Calculated properties

Formula  Symmetry  System  Functional  Remark  Formation energy [eV/atom]  experiment
Al₄Co₅In  P4/mmm, no. 123  -  DFT (r2SCAN)  -  -0.37  -
CdF₆NiRb₂  Fm3̄m, no. 225  -  hybrid DFT (HSE06)  not the ground state  -2.62  -
CaS₂Sr  I4₁/amd, no. 141  -  DFT (PBEsol)  -  -2.18  -
Br₂Cl₄KMgSb  C2, no. 5  -  OFR2  -  -1.50  -
V2MoPd  P4/mmm  -  vdW-DF3-opt2  doubtful: it includes the strain energy of another functional's geometry  -0.12  -
Bi₂CaO₄  C2/m, no. 12  -  DFT (PBEsol)  -  -1.77  -
CoFe₅MnNi₅  Cm, no. 8  -  BEEF-vdW  doubtful: it includes the strain energy of another functional's geometry  0.02  -
Hf₈Sn  I4/mmm, no. 139  -  SCAN+rVV10  doubtful: it includes the strain energy of another functional's geometry  -0.13  -
rocksalt plutonium monobismuthide  -  -  MS-PBEl  not the ground state; doubtful: it includes the strain energy of another functional's geometry  -0.44  formation enthalpy = -117 kJ/mol (298 K)
In₈Mg  I4/mmm, no. 139  -  r2SCAN+SOC  -  -0.02  -
chalcopyrite CdSb₂Sn  -  -  GAM  -  -0.04  -
Sc4Rh2CoPd  R-3m  -  hybrid DFT (HSE06)  doubtful: it includes the strain energy of another functional's geometry  -0.90  -
AuMg₄Pd₅  P4/mmm, no. 123  -  DFT (r2SCAN)  -  -0.63  -
Ag5AuGe2  Amm2  -  PET-MAD-S 1.6 (machine-learned potential)  -  0.13  -
AlAu₈Pd₂  C2/m, no. 12  -  hybrid DFT (HSE06)  doubtful: it includes the strain energy of another functional's geometry  -0.17  -
Fe₂NNiZn  P4/mmm, no. 123  -  DFT (PBEsol)  -  -0.21  -
Zr8OsRu  P-1  -  DFT-LDA  doubtful: it includes the strain energy of another functional's geometry  -0.23  -
Ag₄Cd₂GeS₈Si  Pm, no. 6  -  DFT (r2SCAN)  -  -0.51  -
La₄PS₃  I4/mmm, no. 139  -  DFT-LDA  doubtful: it includes the strain energy of another functional's geometry  -2.16  -
GaAl5As4Sb2  P2  -  hybrid DFT (HSE06)  -  -0.47  -
S₆Sn₂Ti  R3̄, no. 148  two-dimensional structure, 1-layer-thick film  DFT-LDA  -  -0.70  -
CoFeSb₂Ti₂  R3m, no. 160  -  PET-OMat-S (machine-learned potential)  -  -0.54  -
Cd₂S₂TeZn  Cm, no. 8  -  DFT (r2SCAN)  -  -0.73  -
Ag2HgSnS3Te  Cm  -  DFT (PBEsol)  -  -0.20  -